Simulation summary

formula; symmetry; theory; bulk modulus B [GPa]
O2PbSeTi; No. 123; SevenNet-0 (machine-learned potential); 117